DFT results

| formula | space group | case | theory | remark | result |
|---|---|---|---|---|---|
| Sc4BSb2 | I4/mmm | -1% biaxial strain in the (100) plane | SevenNet-0 (machine-learned potential) | - | energy relative to the unstrained cell 2.225 meV/atom; mean in-plane stress, positive in tension -1.664 GPa |
| Zr₃MoRu₂Si₃ | Amm2 | uniaxial strain ∥ [001]: -0.5% | r2SCAN | - | energy relative to the unstrained cell 0.411 meV/atom; uniaxial stress, positive in tension -1.389 GPa |
| Ga₃In₃P₂Sb₄ | Cm | biaxially strained by -3% in the (001) plane | PBEsol | - | energy relative to the unstrained cell 18.82 meV/atom; mean in-plane stress, positive in tension -3.613 GPa |
| Be₃Zn₃S₄Te₂ | P3m1 | biaxially strained by -1.5% in the (0001) plane | r2SCAN | - | energy relative to the unstrained cell 4.800 meV/atom; mean in-plane stress, positive in tension -2.572 GPa |
| Ta₂Ru₄CoNi | P4/mmm | uniaxial strain ∥ [001]: -1% | mBEEF | doubtful | energy relative to the unstrained cell 0.874 meV/atom |
| Ga4Al4Se7S | P3m1 | +3% biaxial strain in the (0001) plane | r2SCAN+D3(BJ) | - | energy relative to the unstrained cell 16.12 meV/atom; mean in-plane stress, positive in tension 3.373 GPa |
| Y₃Lu₃Ta₂O₁₄ | C2 | sheared by +1.2% between the [010] and [001] axes | MACE-MPA-0 (machine-learned potential) | - | energy relative to the unstrained cell 0.576 meV/atom; shear stress 1.158 GPa |
| Cd₂Zr₃O₈ | C2/m | under biaxial strain of +1.5% in the (010) plane, other dimensions fixed | PET-MAD-S 1.6 (machine-learned potential) | - | energy relative to the unstrained cell 5.119 meV/atom; mean in-plane stress, positive in tension 3.794 GPa |